Relaxed structures from a DFT study of an ordered monolayer of the phosphonic acid C12H24F3O3P (R-PO(OH)2 → RPO3H* + ½ H2, R = 12,12,12-trifluorododecyl) on bare RuAl(110)

They can include metastable forms, forms that only their symmetry keeps from distorting, and reference structures, such as a clean host or a free molecule. Many lattices were held, and may come from another functional. Learned potentials proposed many of the starting structures, and made any amorphous part.

A slab (8 Al, 12 C, 3 F, 23 H, 3 O, 1 P and 8 Ru atoms), relaxed in rev-vdW-DF2 with the first 8 atoms held:
58
Lattice="-2.9768 4.2098 0 -2.9768 -4.2098 0 0 0 42" pbc="T T F"
Ru -2.977 -2.105 1
Al -4.465 0 1
Al -1.488 0 1
Ru -2.977 2.105 1
Al -1.488 -2.105 3.105
Ru -2.977 0 3.105
Ru 0 0 3.105
Al -1.488 2.105 3.105
Ru -2.999 -2.123 5.234
Al -4.436 0.006 5.212
Al -1.525 -0.013 5.201
Ru -2.949 2.12 5.213
Ru -0.033 -0.033 7.241
Al -4.447 2.109 7.235
Al -4.47 -2.091 7.448
Ru -2.991 0.033 7.376
O -3.68 -2.639 9.132
O -3.146 -0.173 9.669
P -3.068 -1.627 10.137
H -4.18 1.272 10.11
O -1.55 -2.048 10.42
H -0.936 0.219 11.539
H -2.041 2.529 11.463
C -3.947 -1.833 11.697
C -0.729 0.989 12.303
H -3.639 -1.027 12.387
H -2.636 -3.321 12.567
H -2.653 0.8 13.279
H -1.463 -1.435 13.377
C -1.58 0.718 13.543
C -1.297 -0.657 14.147
H -1.399 1.502 14.304
H -3.2 3.484 14.409
H -3.215 -0.895 15.126
H -5.017 1.087 15.214
C -2.139 -0.967 15.383
C -1.851 -2.344 15.978
H -1.964 -0.19 16.153
H -3.748 1.79 16.219
H -3.75 -2.568 16.997
H -2.607 3.614 17.082
C -2.67 -2.648 17.232
C -5.354 0.187 17.83
H -2.472 -1.868 17.994
H -4.269 0.099 18.035
H -1.263 -0.01 18.927
H -3.141 1.954 19.007
C -0.175 -0.092 19.117
C -2.83 2.747 19.711
H -4.714 -1.556 19.829
H -2.916 -3.519 19.863
F -3.274 0.149 20.929
H -1.625 -1.717 20.972
C -3.505 2.527 21.066
C -3.07 1.255 21.736
H -3.266 3.348 21.762
F -1.733 1.261 22.044
F -3.744 1.008 22.893

A slab (8 Al, 12 C, 3 F, 23 H, 3 O, 1 P and 8 Ru atoms), relaxed in rev-vdW-DF2 with the first 8 atoms held:
58
Lattice="-2.9768 4.2098 0 -2.9768 -4.2098 0 0 0 42" pbc="T T F"
Ru -2.977 -2.105 1
Al -4.465 0 1
Al -1.488 0 1
Ru -2.977 2.105 1
Al -1.488 -2.105 3.105
Ru -2.977 0 3.105
Ru 0 0 3.105
Al -1.488 2.105 3.105
Ru -2.977 -2.12 5.203
Al -4.442 0 5.231
Al -1.511 0.001 5.235
Ru -2.975 2.119 5.214
Al -4.44 -2.068 7.284
Al -1.513 -2.14 7.27
Ru -0.025 -0.018 7.348
Ru -2.946 0.018 7.418
O -0.123 -0.081 9.446
O -2.72 0.222 9.613
H -3.863 1.626 10.112
P -1.422 -0.371 10.202
O -1.627 -1.956 10.347
H -4.1 -1.877 11.341
C -1.187 0.22 11.89
H -0.119 0.022 12.084
C -1.495 1.696 12.165
H -2.59 1.84 12.213
H -1.764 -0.431 12.567
H -3.942 0.053 13.136
H -2.727 -2.187 13.386
C -3.825 -2.086 13.487
C -4.168 -0.671 13.946
H -5.258 -0.593 14.125
H -1.138 1.41 14.284
H -3.534 1.874 14.901
H -2.332 -0.344 15.047
C -3.424 -0.265 15.218
C -3.761 1.144 15.703
H -4.851 1.222 15.879
H -3.651 -0.992 16.022
H -3.103 3.68 16.695
H -1.922 1.455 16.8
C -3.013 1.534 16.976
C -3.346 2.937 17.481
H -1.46 -1.189 17.648
H -3.239 0.798 17.772
H -2.636 -2.971 18.571
H -4.494 -1 18.61
C -2.609 3.29 18.771
C -2.95 -3.737 19.303
H -1.066 0.565 19.411
H -2.853 2.539 19.545
F -2.51 -1.096 20.417
H -4.16 0.762 20.561
C -5.257 0.743 20.653
C -2.699 -2.166 21.275
H -5.506 -0.048 21.38
F -4.028 -2.151 21.613
F -1.998 -1.874 22.405

A slab (8 Al, 12 C, 3 F, 23 H, 3 O, 1 P and 8 Ru atoms), relaxed in rev-vdW-DF2 with the first 8 atoms held:
58
Lattice="5.9535 0 0 0 4.2098 0 0 0 42" pbc="T T F"
Al 1.488 0 1
Al 4.465 0 1
Ru 0 2.105 1
Ru 2.977 2.105 1
Ru 0 0 3.105
Ru 2.977 0 3.105
Al 1.488 2.105 3.105
Al 4.465 2.105 3.105
Ru 0.018 2.104 5.223
Ru 2.956 2.101 5.227
Al 1.507 4.207 5.205
Al 4.449 4.206 5.177
Ru 5.936 4.204 7.221
Al 4.45 2.108 7.287
Ru 2.997 4.2 7.353
Al 1.481 2.11 7.488
O 1.238 1.929 9.378
O 2.987 0.076 9.54
H 0.701 3.152 10.119
P 1.84 0.78 10.248
O 0.618 4.043 10.613
H 3.945 2.792 11.289
H 4.49 1.176 11.769
C 2.336 1.429 11.855
C 3.762 1.972 12.007
H 1.594 2.203 12.12
H 2.177 0.596 12.563
H 5.687 3.703 13.075
C 3.95 2.465 13.448
H 3.238 3.29 13.644
H 0.106 2.079 13.677
C 5.362 2.929 13.797
H 3.658 1.653 14.145
H 1.32 0.417 14.898
C 5.474 3.467 15.224
H 4.798 0.126 15.344
H 1.611 2.995 15.519
C 0.941 3.872 15.617
H 5.106 2.699 15.934
H 2.878 1.332 16.737
C 1.041 0.222 17.035
H 0.392 1.115 17.123
H 3.115 3.908 17.37
C 2.465 0.591 17.452
H 0.633 3.691 17.75
H 4.369 2.285 18.614
C 2.538 1.155 18.87
H 1.886 2.045 18.943
H 4.618 0.651 19.241
C 3.955 1.529 19.307
H 2.113 0.42 19.579
F 0.044 3.281 20.314
C 3.965 2.089 20.732
H 3.321 2.983 20.793
C 5.326 2.502 21.235
H 3.562 1.36 21.455
F 0.209 1.461 21.505
F 5.229 3.232 22.386

A slab (20 Al, 24 C, 6 F, 46 H, 6 O, 2 P and 20 Ru atoms), relaxed in rev-vdW-DF2 with the first 20 atoms held:
124
Lattice="-8.9303 8.4196 0 -2.9768 -4.2098 0 0 0 42" pbc="T T F"
Ru -2.977 -2.105 1
Al -4.465 0 1
Al -1.488 0 1
Ru -8.93 2.105 1
Ru -5.954 2.105 1
Ru -2.977 2.105 1
Al -10.419 4.21 1
Al -7.442 4.21 1
Al -4.465 4.21 1
Ru -8.93 6.315 1
Al -4.465 -2.105 3.105
Al -1.488 -2.105 3.105
Ru -5.954 0 3.105
Ru -2.977 0 3.105
Ru 0 0 3.105
Al -7.442 2.105 3.105
Al -4.465 2.105 3.105
Ru -8.93 4.21 3.105
Ru -5.954 4.21 3.105
Al -7.442 6.315 3.105
Al -10.407 4.242 5.128
Ru -2.962 -2.09 5.211
Al -7.429 0.002 5.217
Al -1.52 0.018 5.178
Ru -8.946 2.117 5.248
Ru -5.966 2.095 5.207
Ru -2.985 2.11 5.201
Al -7.426 4.214 5.176
Al -4.478 0.002 5.254
Ru -8.913 6.341 5.303
Ru -8.962 4.109 7.198
Ru -8.9 8.378 7.169
Al -4.447 -2.107 7.261
Al -4.477 2.115 7.282
Ru -5.965 4.19 7.273
Al -1.545 -2.126 7.44
Ru -5.94 -0.02 7.447
Ru -2.954 0.028 7.363
Al -7.419 2.064 7.366
Al -7.44 6.226 7.605
O -10.247 5.783 9.245
O -7.794 6.481 9.445
O -2.991 0.064 9.555
O -5.589 -0.198 9.676
H -3.725 2.627 10.116
H -1.602 -0.293 10.208
P -9.161 6.4 10.154
P -4.317 0.431 10.258
O -4.507 2.021 10.277
O -0.708 -0.586 10.621
H -9.101 3.478 10.672
H -7.44 4.024 10.958
H -3.572 -2.092 11.339
C -8.452 3.992 11.402
C -8.967 5.419 11.64
H -8.63 1.217 11.884
C -4.117 -0.074 11.974
H -5.147 -1.967 12.136
H -9.956 5.398 12.133
C -4.107 -1.596 12.171
H -6.96 1.717 12.169
H -3.153 0.357 12.3
H -8.285 5.982 12.305
H -4.902 0.411 12.579
C -7.98 1.756 12.6
C -8.432 3.213 12.718
H -0.256 0.154 12.895
H -9.448 3.236 13.164
H -5.258 3.218 13.305
H -7.778 3.737 13.445
C -3.45 -1.992 13.497
H -2.389 -1.678 13.471
H -6.559 -0.503 13.582
C -3.533 -3.488 13.795
H -1.613 0.448 13.982
C -8.01 1.066 13.966
C -4.61 3.807 13.983
H -3.911 -1.42 14.327
H -6.058 5.355 14.383
H -8.624 6.612 14.416
H -7.362 1.632 14.667
H -10.549 4.692 14.773
H -4.764 1.121 14.886
C -11.615 4.49 14.988
H -3.118 1.726 15.131
C -8.82 7.219 15.323
C -4.658 3.226 15.398
C -4.152 1.789 15.523
H -9.878 7.03 15.586
H -5.698 3.281 15.776
H -2.937 -3.321 15.876
H -7.916 4.63 15.891
H -7.037 -0.335 16.071
H -9.842 2.687 16.192
C -7.926 6.724 16.457
H -4.277 -0.837 16.565
H -2.629 -0.202 16.743
C -8.138 5.246 16.786
C -4.184 1.291 16.968
H -9.203 5.074 17.017
C -3.655 -0.132 17.147
H -5.223 1.341 17.342
H -8.121 7.329 17.364
H -7.457 2.654 17.519
H -3.59 1.981 17.6
H -6.211 4.865 17.696
C -7.281 4.772 17.958
F -3.869 -2.892 18.186
F -1.835 -2.091 18.425
C -7.579 3.333 18.383
C -3.654 -0.547 18.621
H -8.633 3.253 18.7
H -7.446 5.443 18.822
C -3.129 -1.936 18.854
H -4.672 -0.515 19.042
F -6.925 0.551 19.033
H -3.026 0.134 19.218
H -5.605 2.896 19.202
C -6.659 2.885 19.522
C -6.95 1.506 20.037
F -3.152 -2.286 20.172
H -6.739 3.566 20.384
F -8.184 1.409 20.622
F -6.037 1.094 20.967

A slab (20 Al, 24 C, 6 F, 46 H, 6 O, 2 P and 20 Ru atoms), relaxed in rev-vdW-DF2 with the first 20 atoms held:
124
Lattice="-8.9303 8.4196 0 -2.9768 -4.2098 0 0 0 42" pbc="T T F"
Ru -2.977 -2.105 1
Al -4.465 0 1
Al -1.488 0 1
Ru -8.93 2.105 1
Ru -5.954 2.105 1
Ru -2.977 2.105 1
Al -10.419 4.21 1
Al -7.442 4.21 1
Al -4.465 4.21 1
Ru -8.93 6.315 1
Al -4.465 -2.105 3.105
Al -1.488 -2.105 3.105
Ru -5.954 0 3.105
Ru -2.977 0 3.105
Ru 0 0 3.105
Al -7.442 2.105 3.105
Al -4.465 2.105 3.105
Ru -8.93 4.21 3.105
Ru -5.954 4.21 3.105
Al -7.442 6.315 3.105
Ru -2.964 -2.088 5.203
Al -7.43 -0.008 5.234
Al -4.448 0.017 5.249
Al -1.492 0.011 5.2
Ru -8.939 2.077 5.236
Ru -5.966 2.105 5.232
Ru -2.959 2.116 5.202
Al -10.409 4.218 5.186
Al -7.464 4.202 5.211
Ru -8.941 6.321 5.202
Al -4.413 -2.092 7.264
Al -4.422 2.119 7.272
Ru -6.008 4.129 7.341
Ru -11.892 4.203 7.268
Ru -8.947 4.242 7.317
Al -10.413 6.315 7.329
Al -7.488 6.299 7.283
Ru -5.905 0.011 7.393
Ru -2.921 0.026 7.419
Al -7.531 2.002 7.359
O -8.365 2.794 8.972
O -6.144 3.923 9.526
O -5.694 0.035 9.593
O -3.082 0.263 9.606
H -1.993 1.703 10.116
P -7.347 3.189 10.111
O -4.188 -1.916 10.316
P -4.343 -0.324 10.256
H -6.559 1.1 10.311
H -9.383 5.685 10.585
H -7.657 6.081 10.646
O -6.994 1.85 10.861
H -4.508 2.336 11.236
C -8.474 5.588 11.206
C -8.137 4.109 11.435
H -9.028 3.534 11.746
H -11.398 4.107 11.876
C -4.391 0.259 11.958
H -1.17 -0.593 12.093
C -4.184 1.779 12.133
H -3.105 1.978 12.25
H -7.408 4.024 12.264
H -5.376 -0.041 12.351
H -3.638 -0.312 12.524
C -9.09 7.733 12.538
C -8.663 6.266 12.566
H -4.927 4.369 12.689
H -7.708 6.186 13.125
H -6.029 2.092 13.184
H -9.401 5.689 13.16
H -2.92 -2.242 13.349
C -4.957 2.3 13.349
C -4.766 3.792 13.621
H -1.605 1.477 13.703
H -6.694 -0.23 13.92
C -3.535 -2.842 14.048
C -0.135 -0.096 13.951
H -4.664 1.725 14.247
H -8.48 2.204 14.174
H -11.016 4.011 14.358
H -6.74 4.208 14.416
H -0.781 -0.709 14.614
C -5.683 4.324 14.723
H -3.259 -0.197 14.889
C -8.389 1.575 15.083
H -4.904 -0.729 15.265
H -7.338 1.677 15.415
C -3.402 -2.278 15.464
C -3.848 -0.821 15.59
H -5.567 3.703 15.631
H -9.079 4.225 15.745
H -2.348 -2.367 15.793
H -7.388 6.259 15.833
H -3.991 -2.905 16.165
C -9.313 2.107 16.176
H -3.539 1.833 16.456
C -8.991 3.537 16.611
H -5.198 1.287 16.763
H -7.936 3.587 16.933
C -3.701 -0.259 17.003
C -4.156 1.198 17.118
H -6.267 5.653 17.058
H -2.646 -0.341 17.321
H -10.941 4.049 17.406
H -9.518 6.147 17.503
H -4.287 -0.88 17.707
C -9.89 4.019 17.748
F -6.937 -0.197 17.861
C -9.491 5.387 18.306
F -5.928 3.217 18.436
C -4.064 1.72 18.555
H -9.858 3.279 18.57
C -4.587 3.124 18.709
H -8.449 5.345 18.666
H -3.022 1.717 18.915
H -2.524 -2.499 19.096
F -1.106 -0.258 19.228
H -4.651 1.086 19.242
C -10.417 5.806 19.45
F -4.408 3.611 19.972
C -1.104 -1.321 20.112
H -10.43 5.039 20.241
F -8.781 7.064 20.663
F -1.969 -0.982 21.114

A slab (20 Al, 24 C, 6 F, 46 H, 6 O, 2 P and 20 Ru atoms), relaxed in rev-vdW-DF2 with the first 20 atoms held:
124
Lattice="-8.9303 8.4196 0 -2.9768 -4.2098 0 0 0 42" pbc="T T F"
Ru -2.977 -2.105 1
Al -4.465 0 1
Al -1.488 0 1
Ru -8.93 2.105 1
Ru -5.954 2.105 1
Ru -2.977 2.105 1
Al -10.419 4.21 1
Al -7.442 4.21 1
Al -4.465 4.21 1
Ru -8.93 6.315 1
Al -4.465 -2.105 3.105
Al -1.488 -2.105 3.105
Ru -5.954 0 3.105
Ru -2.977 0 3.105
Ru 0 0 3.105
Al -7.442 2.105 3.105
Al -4.465 2.105 3.105
Ru -8.93 4.21 3.105
Ru -5.954 4.21 3.105
Al -7.442 6.315 3.105
Al -1.483 0.009 5.141
Al -10.392 4.206 5.145
Al -4.492 4.234 5.102
Al -4.449 0.019 5.156
Ru -8.924 2.108 5.223
Al -7.461 4.222 5.185
Ru -8.947 6.327 5.229
Ru -2.969 -2.107 5.3
Ru -5.952 2.116 5.298
Ru -2.971 2.132 5.28
Ru -6.069 -0.144 7.134
Ru -2.919 0.031 7.191
Ru -11.836 4.248 7.192
Ru -5.916 4.156 7.207
Ru -8.98 4.201 7.279
Al -7.437 6.257 7.33
Al -7.49 2.136 7.493
Al -4.439 -2.073 7.6
Al -4.516 1.949 7.6
Al -10.332 6.382 7.58
O -7.303 1.417 9.253
O -4.205 -1.967 9.541
O -1.623 -1.851 9.534
O -4.785 1.817 9.479
H -0.461 -0.292 9.997
H -5.381 -0.79 10.2
P -6.067 1.333 10.176
P -2.888 -2.339 10.271
O -2.814 -3.916 10.506
H -6.149 4.25 10.738
O -5.886 -0.132 10.762
H -7.834 3.727 10.883
H -3.122 0.392 11.194
C -6.859 3.728 11.405
C -6.392 2.289 11.654
C -2.943 -1.672 11.935
H -9.755 2.275 11.98
C -2.772 -0.149 12.093
H -1.696 0.073 12.188
H -7.143 1.728 12.243
H -5.455 2.288 12.236
H -8.445 5.965 12.23
H -3.93 -1.985 12.316
H -2.193 -2.219 12.529
C -6.963 4.459 12.743
C -7.429 5.911 12.669
H -3.308 2.453 12.789
H -4.615 0.24 13.134
H -5.972 4.431 13.238
C -3.533 0.359 13.323
H -7.645 3.895 13.413
H -10.179 4.381 13.387
C -3.227 1.811 13.69
H -8.872 8.121 13.734
H -2.174 1.888 14.024
C -10.807 3.808 14.097
C -7.411 6.552 14.057
H -3.306 -0.287 14.191
H -6.805 0.237 14.273
H -9.364 2.254 14.475
H -5.187 2.306 14.47
H -8.061 5.966 14.739
C -4.13 2.366 14.793
H -1.603 -1.945 14.854
C -6.775 -0.402 15.179
H -3.245 -2.455 15.282
H -5.732 -0.353 15.547
C -10.681 4.412 15.495
C -2.183 -2.545 15.583
H -4.056 1.724 15.691
H -7.357 2.273 15.815
H -9.629 4.322 15.831
H -5.774 4.374 15.856
H -11.278 3.81 16.21
C -4.736 4.382 16.241
H -1.865 0.128 16.408
C -7.342 1.587 16.686
H -3.505 -0.421 16.804
C -1.993 -1.96 16.98
C -2.447 -0.505 17.104
H -6.301 1.59 17.058
H -4.732 3.716 17.123
H -9.858 6.382 17.262
H -9.306 2.172 17.386
H -7.828 4.229 17.499
H -2.551 -2.575 17.712
F -5.211 -1.904 17.832
C -8.272 2.12 17.776
C -7.861 3.489 18.32
C -2.279 0.015 18.534
F -4.152 1.503 18.544
H -8.298 1.396 18.612
C -2.795 1.416 18.724
H -6.838 3.429 18.731
H -1.218 0.012 18.836
H -9.842 4.096 19.006
F -8.378 6.306 19.129
H -2.823 -0.623 19.25
C -8.825 3.968 19.409
F -2.53 1.903 19.971
C -8.441 5.272 20.045
H -8.892 3.228 20.223
F -7.212 5.227 20.649
F -9.337 5.668 20.997

A slab (20 Al, 24 C, 6 F, 46 H, 6 O, 2 P and 20 Ru atoms), relaxed in rev-vdW-DF2 with the first 20 atoms held:
124
Lattice="2.9768 8.4196 0 -5.9535 4.2098 0 0 0 42" pbc="T T F"
Ru -2.977 2.105 1
Ru 0 2.105 1
Al -4.465 4.21 1
Al -1.488 4.21 1
Al 1.488 4.21 1
Ru -2.977 6.315 1
Ru 0 6.315 1
Al -1.488 8.42 1
Al 1.488 8.42 1
Ru -2.977 10.524 1
Ru 0 0 3.105
Al -1.488 2.105 3.105
Ru -2.977 4.21 3.105
Ru 0 4.21 3.105
Al -4.465 6.315 3.105
Al -1.488 6.315 3.105
Al 1.488 6.315 3.105
Ru -2.977 8.42 3.105
Ru 0 8.42 3.105
Al -1.488 10.524 3.105
Ru 0.028 2.094 5.216
Al -1.513 4.195 5.184
Ru -0.028 6.317 5.195
Al -4.446 8.423 5.167
Al -1.509 8.425 5.23
Al 1.495 8.423 5.211
Ru -2.97 10.543 5.189
Ru -0.004 10.513 5.203
Al -4.451 4.198 5.257
Ru -2.974 6.302 5.292
Ru 0.008 4.212 7.208
Al 1.447 6.348 7.194
Al -1.444 2.098 7.266
Ru -3.077 8.503 7.323
Ru 0.004 8.501 7.317
Al -1.529 10.52 7.319
Ru -2.924 4.109 7.403
Al -4.471 6.253 7.419
Al -1.44 6.359 7.397
Ru 2.939 8.387 7.382
O -3.975 6.749 9.174
O -1.476 6.421 9.34
O 2.726 8.576 9.547
O -3.004 4.389 9.585
H -0.536 7.498 9.749
O 0.168 8.275 9.748
H 1.864 5.863 9.751
P -2.867 5.877 9.869
P 1.616 7.971 10.358
O 1.697 6.393 10.583
H -2.437 8.321 10.994
H -0.654 2.142 11.203
C -2.887 6.281 11.622
C -2.935 7.805 11.836
H -3.984 8.148 11.809
H -2.278 2.156 11.901
C -1.256 1.76 12.048
H -1.962 5.849 12.042
C 1.702 8.64 12.019
H -3.737 5.765 12.099
H 2.648 8.242 12.428
H -1.864 10.24 12.378
H -0.236 4.251 12.599
H 0.883 8.226 12.633
H -1.208 7.893 13.122
C -2.255 8.254 13.126
C -2.268 9.771 13.298
H 0.389 1.908 13.437
C -0.656 2.268 13.362
H -3.316 10.118 13.377
C -0.671 3.789 13.507
H -1.719 4.14 13.56
H -4.133 3.843 13.781
H 0.437 6.281 14.034
H -2.732 7.772 14.003
H -1.189 1.816 14.221
H -0.417 9.928 14.403
C -1.471 10.25 14.508
C -4.498 3.344 14.702
H 1.148 3.934 14.664
C 0.095 4.266 14.741
H -2.575 12.082 14.826
C 0.059 5.779 14.948
H -0.991 6.111 15.064
H -3.401 5.873 15.251
H -1.846 9.754 15.424
H 1.191 8.287 15.53
H -0.31 3.768 15.645
H -2.624 3.538 15.766
C -3.684 3.825 15.901
H 1.932 5.932 16.022
C -3.773 5.33 16.142
C 0.876 6.235 16.157
H -4.836 5.625 16.252
C 0.811 7.741 16.416
H -0.246 8.052 16.528
H -4.025 3.293 16.809
H -2.672 7.827 16.797
H -1.052 1.816 17.117
H 0.524 5.698 17.059
H -1.929 5.468 17.261
C -2.988 5.765 17.377
H 2.661 7.868 17.531
C -3.068 7.263 17.661
C 1.602 8.159 17.655
H -4.12 7.572 17.781
C -1.465 1.234 17.961
H 0.456 9.953 18.062
F -1.974 9.898 18.217
H -3.354 5.201 18.257
H 1.24 7.584 18.529
F -0.407 3.883 18.639
H -1.207 7.383 18.794
C -2.275 7.631 18.918
H 0.366 1.371 19.147
C -0.712 1.587 19.245
C -2.355 9.091 19.272
C -0.843 3.034 19.636
F -3.618 9.485 19.615
H -2.64 7.069 19.794
F -2.138 3.391 19.901
H -1.089 0.993 20.095
F -1.536 9.417 20.317
F -0.112 3.338 20.749

A slab (20 Al, 24 C, 6 F, 46 H, 6 O, 2 P and 20 Ru atoms), relaxed in rev-vdW-DF2 with the first 20 atoms held:
124
Lattice="-8.9303 8.4196 0 -2.9768 -4.2098 0 0 0 42" pbc="T T F"
Ru -2.977 -2.105 1
Al -4.465 0 1
Al -1.488 0 1
Ru -8.93 2.105 1
Ru -5.954 2.105 1
Ru -2.977 2.105 1
Al -10.419 4.21 1
Al -7.442 4.21 1
Al -4.465 4.21 1
Ru -8.93 6.315 1
Al -4.465 -2.105 3.105
Al -1.488 -2.105 3.105
Ru -5.954 0 3.105
Ru -2.977 0 3.105
Ru 0 0 3.105
Al -7.442 2.105 3.105
Al -4.465 2.105 3.105
Ru -8.93 4.21 3.105
Ru -5.954 4.21 3.105
Al -7.442 6.315 3.105
Al -10.405 4.246 5.124
Ru -2.964 -2.091 5.212
Al -7.43 0.002 5.214
Al -1.527 0.019 5.182
Ru -8.947 2.118 5.248
Ru -5.966 2.094 5.205
Ru -2.983 2.113 5.202
Al -7.427 4.214 5.176
Al -4.473 0.003 5.258
Ru -8.911 6.346 5.303
Ru -8.971 4.1 7.197
Ru -8.897 8.37 7.165
Al -4.446 -2.11 7.266
Al -4.476 2.109 7.279
Ru -5.963 4.182 7.27
Al -1.546 -2.12 7.427
Ru -5.941 -0.024 7.444
Ru -2.954 0.028 7.383
Al -7.42 2.061 7.364
Al -7.439 6.21 7.603
O -10.241 5.766 9.219
O -7.772 6.406 9.454
O -3.01 0.066 9.609
O -5.613 -0.196 9.651
H -3.768 2.624 10.119
P -9.15 6.357 10.14
H -1.569 -0.318 10.217
P -4.356 0.429 10.272
O -4.545 2.02 10.3
O -0.666 -0.613 10.596
H -9.104 3.461 10.57
H -7.473 3.926 11.083
C -8.534 3.924 11.393
H -4.58 -2.188 11.455
C -9.025 5.361 11.622
H -5.866 5.356 11.738
H -2.92 -1.755 11.834
C -4.299 -0.098 11.999
H -10.042 5.346 12.054
C -3.964 -1.588 12.15
H -7.232 1.566 12.32
H -8.377 5.902 12.335
H -5.29 0.134 12.429
H -3.562 0.53 12.532
C -8.308 1.635 12.574
C -8.723 3.104 12.67
H -1.029 0.052 12.92
H -9.792 3.153 12.962
H -5.752 3.087 13.133
H -8.17 3.582 13.502
C -4.164 -2.103 13.578
H -2.544 -3.529 13.672
H -4.15 3.527 13.731
C -3.648 -3.531 13.758
H -5.241 -2.06 13.832
C -5.233 3.639 13.939
C -5.615 5.119 13.891
H -6.695 5.215 14.125
H -3.658 -1.429 14.296
H -9.677 6.443 14.33
H -5.683 0.945 14.704
H -8.067 1.439 14.711
H -2.171 -0.024 15.147
C -1.067 0.025 15.079
C -9.42 7.038 15.229
H -8.313 7.096 15.246
H -4.086 1.437 15.286
C -5.558 3.028 15.304
C -5.172 1.558 15.47
H -6.642 3.144 15.502
H -9.473 4.316 15.717
H -0.745 0.651 15.931
H -5.052 3.621 16.09
H -2.084 -2.218 16.418
H -5.602 -1.094 16.4
C -9.914 6.299 16.468
C -9.29 4.913 16.633
H -8.189 5.008 16.713
H -3.993 -0.519 16.878
C -5.507 1.026 16.865
H -6.596 1.117 17.042
C -5.07 -0.421 17.096
H -9.288 2.177 17.158
H -9.716 6.906 17.373
H -5.026 1.673 17.622
H -10.922 4.03 17.739
C -9.83 4.16 17.847
F -2.377 1.016 18.021
C -9.166 2.801 18.063
H -8.081 2.936 18.212
C -5.337 -0.855 18.541
F -5.966 4.16 18.531
F -3.468 -2.336 18.749
H -6.415 -0.843 18.764
H -9.698 4.778 18.756
C -4.832 -2.234 18.861
H -7.847 6.035 19.091
H -4.848 -0.167 19.251
C -6.789 6.286 19.27
C -6.077 5.008 19.616
F -7.776 1.014 20.057
F -2.174 1.587 20.131
H -9.726 2.713 20.17
F -6.723 4.301 20.59
